First-principles data

According to r2SCAN+SOC, CaYCuTe2Se [Cmcm] has a valence spin splitting of 0.00 meV, a valence spin splitting coefficient α of 0.00 eV Å, a conduction spin splitting of 0.00 meV and a conduction spin splitting coefficient α of 0.00 eV Å.
According to r2SCAN meta-GGA, Sr3YAl8 [R3m] (remark: metallic, and in good metals electrons carry most of the heat) has a bulk over shear modulus of 1.32, a longitudinal sound speed of 5.83 km/s, a transverse sound speed of 3.58 km/s, a mean sound speed of 3.95 km/s, a Debye temperature of 416 K and a minimum lattice thermal conductivity of 0.91 W/(m K).
According to r2SCAN meta-GGA, TaVB3 [Cmcm] has a states at the Fermi level per eV per atom of its element (Ta 5d) of 0.44, a states at the Fermi level per eV per atom of its element (V 3d) of 1.05 and a states at the Fermi level per eV per atom of its element (B 2p) of 0.075.
According to r2SCAN meta-GGA, SrAu6In2Al2 [C2/m] has a quadrupole coupling size (In) of 154 MHz, a highest NQR line (In) of 25.7 MHz, a field gradient Vzz (Al) of -0.56 ×10²¹ V/m², a field gradient's asymmetry (Al) of 0.97, a quadrupole coupling size (Al) of 1.99 MHz and a highest NQR line (Al) of 0.529 MHz.
According to r2SCAN meta-GGA, Na2CaHgF8 [P2/m] has a net magnetic moment of 0.00 μB per atom.
At the r2SCAN meta-GGA level, Ta4InC2As [P-6m2] shows a bulk modulus of 199 GPa.
At the r2SCAN meta-GGA level, ScTa(PO4)2(SO4) [Cc] shows a distance to the next valence band of 0.21 eV.
According to r2SCAN meta-GGA, CrN [I4_1md] has a states at the Fermi level of 0.23 per eV per atom.
At the r2SCAN meta-GGA level, Ca3Ag8 [Im-3m] shows an elastic constant (C11) of 76.1 GPa, an elastic constant (C12) of 46.2 GPa and an elastic constant (C44) of 25.0 GPa.
According to r2SCAN meta-GGA, Cs2ReF6 [P-3m1] has an elastic constant (C11) of 46.4 GPa, an elastic constant (C12) of 20.2 GPa, an elastic constant (C13) of 17.6 GPa, an elastic constant (C33) of 32.2 GPa, an elastic constant (C44) of 13.2 GPa and an elastic constant (C14) of -3.1 GPa.
At the r2SCAN meta-GGA level, Nb2VSn [P4_2/mmc] shows a formation energy of -0.16 eV per atom.
According to r2SCAN meta-GGA, Na3FeS3 [P21/c] has an elastic constant (C44) of 15.2 GPa, an elastic constant (C55) of 16.6 GPa, an elastic constant (C66) of 10.2 GPa, an elastic constant (C15) of -0.1 GPa, an elastic constant (C25) of 6.0 GPa and an elastic constant (C35) of 1.8 GPa.